Relaxed structures from a DFT study of these cases:
- solid Fe(C10H14O2)(CO)3 (C10H14O2 has SMILES CC(=O)OC1=CC(C)(C)CC=C1); molecular crystal
- gaseous Fe(C10H14O2)(CO)3 (C10H14O2 has SMILES CC(=O)OC1=CC(C)(C)CC=C1)

They can include metastable forms, forms that only their symmetry keeps from distorting, and reference structures, such as a clean host or a free molecule. Many lattices were held, and may come from another functional.

The crystal (Fe(C10H14O2)(CO)3), relaxed in rev-vdW-DF2 with the lattice free:
{"group": "P-1", "cell": {"a": 6.074, "b": 7.451, "c": 14.926, "alpha": 78.1, "beta": 89.9, "gamma": 79.1}, "sites": [["C", "2i", 0.034, 0.8471, 0.3627], ["C", "2i", 0.0568, 0.2334, 0.0929], ["C", "2i", 0.0613, 0.7742, 0.1902], ["C", "2i", 0.1623, 0.8524, 0.7669], ["C", "2i", 0.1778, 0.7754, 0.8703], ["C", "2i", 0.2184, 0.3598, 0.6829], ["C", "2i", 0.2942, 0.9026, 0.9169], ["C", "2i", 0.3162, 0.5745, 0.8869], ["C", "2i", 0.3357, 0.2826, 0.4595], ["C", "2i", 0.355, 0.9069, 0.7223], ["C", "2i", 0.3691, 0.0564, 0.8479], ["C", "2i", 0.3864, 0.2589, 0.3641], ["C", "2i", 0.4679, 0.0177, 0.7654], ["Fe", "2i", 0.1382, 0.1464, 0.7334], ["H", "2i", 0.0433, 0.2961, 0.0189], ["H", "2i", 0.0575, 0.7881, 0.7282], ["H", "2i", 0.1414, 0.3191, 0.1284], ["H", "2i", 0.1631, 0.0932, 0.1027], ["H", "2i", 0.1788, 0.384, 0.4583], ["H", "2i", 0.1808, 0.965, 0.9648], ["H", "2i", 0.2346, 0.4879, 0.8508], ["H", "2i", 0.3211, 0.1471, 0.5031], ["H", "2i", 0.327, 0.5104, 0.9606], ["H", "2i", 0.3934, 0.9223, 0.2666], ["H", "2i", 0.4264, 0.1653, 0.8758], ["H", "2i", 0.4429, 0.8189, 0.9591], ["H", "2i", 0.4751, 0.33, 0.4887], ["H", "2i", 0.4871, 0.5726, 0.8618], ["O", "2i", 0.151, 0.8483, 0.4244], ["O", "2i", 0.1863, 0.7185, 0.1383], ["O", "2i", 0.2715, 0.498, 0.6461], ["O", "2i", 0.2756, 0.338, 0.2943], ["O", "2i", 0.4181, 0.8708, 0.6362]]}

A free molecule (13 C, 1 Fe, 14 H and 5 O atoms), relaxed in rev-vdW-DF2:
33
pbc="F F F"
H 2.96 3.488 2.422
H 3.322 1.742 2.647
H 1.979 2.47 3.541
H 2.211 0.138 -2.02
H 1.012 1.44 -1.824
H 1.051 0.47 -3.329
H 1.46 -2.277 -2.118
H 0.227 -1.906 -3.348
H -0.242 -2.725 -1.838
H -1.316 0.723 -2.558
H -1.887 -0.923 -2.269
H -2.989 0.578 -0.593
H 1.355 -1.187 0.177
H -1.55 1.863 1.064
O -3.626 -0.353 2.738
O -2.344 -3.303 -0.323
O 0.227 -2.142 3.227
O 1.417 2.812 0.444
C -2.703 -0.589 2.071
C -1.913 -2.367 0.215
C -0.39 -1.661 2.368
O 0.958 0.96 1.703
C 1.601 2.162 1.452
C 2.524 2.497 2.586
C 1.171 0.432 -2.234
C 0.416 -1.955 -2.263
C -1.282 -0.111 -1.831
C 0.18 -0.582 -1.622
C -1.923 0.337 -0.534
C 0.447 -0.646 -0.118
C -1.164 1.046 0.452
C 0.115 0.492 0.679
Fe -1.304 -0.924 1.037

A free molecule (13 C, 1 Fe, 14 H and 5 O atoms), relaxed in rev-vdW-DF2:
33
pbc="F F F"
H -3.41 -1.856 3.584
H -2.327 -0.48 4.016
H -1.64 -2.093 3.756
H 1.549 2.368 1.561
H -0.002 2.702 0.747
H 1.499 3.471 0.162
H 3.375 1.107 0.322
H 3.208 2.135 -1.123
H 3.059 0.366 -1.268
H 0.179 2.59 -1.782
H 1.207 1.384 -2.559
H -1.173 0.61 -2.743
H 1.409 -0.294 1.124
H -2.491 0.095 -0.651
O 0.404 -3.513 0.821
O -2.144 -2.752 -2.529
O 2.118 -1.543 -2.918
O -2.967 -1.468 1.057
C 0.206 -2.642 0.075
C -1.33 -2.182 -1.927
C 1.25 -1.441 -2.15
O -1.085 -0.371 1.78
C -2.246 -1.109 1.963
C -2.428 -1.4 3.424
C 1.075 2.544 0.581
C 2.827 1.228 -0.627
C 0.541 1.547 -1.696
C 1.321 1.355 -0.371
C -0.635 0.599 -1.79
C 0.788 0.091 0.306
C -1.416 0.258 -0.636
C -0.625 -0.022 0.509
Fe -0.097 -1.282 -1.018
